First-principles data

formula	case	functional	remark	forward activation barrier from the adsorbed reactant [eV]
elementary step SiH2OC(CF3)(CHC(CF3)(O))* → SiH2* + hfac* over Ru(0001)	hfac: hexafluoroacetylacetonate	r²SCAN+rVV10//rev-vdW-DF2	the same calculation in rev-vdW-DF2 missed its lab check	0.43
the reaction BCl* → B* + Cl* on Mo(321)	-	optB88-vdW//rev-vdW-DF2	the same calculation in rev-vdW-DF2 missed its lab check	0.02